DFT results

compound & space group & case & functional & result & measured \\
\hline
Sr2HfZrSe2S4 & P21/c & - & r²SCANh, of the electrons alone, at long wavelengths & optical birefringence 0.175; n 2.754 & - \\
AgO(110) slab & C2/c & - & GGA-PBEsol & work function Φ 5.82 eV & - \\
Ba2Cu2O5 & Pna21 & - & Boltzmann equation in r²SCAN+U & relative contribution of phonon coherences to the lattice thermal conductivity at room temperature (BTE, r2SCAN+U) 12.72 %; ratio of κ$_{ph}$ along the most conductive direction to that along the least conductive (300 K, Boltzmann equation, r²SCAN+U) 1.23; minimum over directions of the lattice thermal conductivity κ$_l$ at room temperature from Boltzmann transport using r2SCAN with a Hubbard U correction 2.10 W/mK; mean phonon Γ/ω at room temperature (r2SCAN+U BTE) 2.20 %; orientation-averaged phonon thermal conductivity at room temperature from r²SCAN+U Boltzmann transport calculations 2.32 W/mK & - \\
MgBeMn2Ga4Mo3O16 & P63mc & - & HSE & largest site-resolved magnetic moment 4.24 Bohr magnetons; volume magnetization μ$_{0M}$ 0.00 T; energy change from FM to the most stable non-FM ordering -21 meV per magnetic atom & - \\
PtSiTi & F-43m & - & r²SCAN+rVV10 & K$_0$ 184 GPa & - \\
kamiokite (Fe$_2$Mo$_3$O$_8$) & - & - & r²SCAN+U & volumetric mass density 5.98 g/cm^3 & density = 5.96 g/cm³ (kamiokite, measured specific gravity) \\
B$_3$F$_5$O$_2$ & Cc & - & HSE & calculated bandgap 10.74 eV & - \\
AgCuO$_2$ & P6$_3$/mmc & - & r²SCAN+U with the gap of HSE06, with independent particles & k$_{film}$(365 nm) 2.31; Re(ñ) of the film at 365 nm 2.50 & - \\
LiAgAl2Te4 & I-4 & (102) surface & r²SCAN+rVV10 & surface formation energy 0.50 J/m2 & - \\
monoclinic Ca$_2$Nb$_2$O$_7$ & - & - & HSE & calculated bandgap 4.70 eV & Ca2Nb2O7 (phase not stated): band gap = 4.3 eV (powder) \\
O$_8$TiV$_6$ & I-42m & double counting: following, bands: r2scan, kelvin: 600, wavelength: 633 & r²SCAN+DMFT at 600 K with no U on the anions & paramagnetic band gap in the DMFT optical calculation 1.9 eV; DMFT-calculated reflectivity R at λ = 633 nm 19 %; DMFT absorption coefficient at 633 nm 1.2 per μm; threshold energy hν for an absorption coefficient of 5 per μm (insulator, DMFT) 2.3 eV; share of incident solar energy absorbed by a 200 nm thin film in DMFT 28 % & - \\
InO$_6$Sc$_3$(111) slab & Ibca & - & r²SCAN & surface formation energy 1.08 J/m2 & - \\
Ge$_2$Pt & Fm-3m & - & r²SCAN & volumetric mass density 10.37 g/cm^3; cohesive energy per atom 4.74 eV/atom; D(E$_F$) 0.367 per eV per atom & - \\
Bi$_{10}$F$_6$Si & P-1 & - & r²SCAN & average volume per atom 25.7 A^3/atom & - \\
GeHfNTi$_2$ & Cmcm & - & r²SCAN & volumetric mass density 8.38 g/cm^3; energy relative to competing phases 33 meV/atom; cohesive energy per atom 6.11 eV/atom; D(E$_F$) 0.40 per eV per atom & - \\
HfTiO4 & C2/c & - & r²SCAN & average volume per atom 10.4 A^3/atom & - \\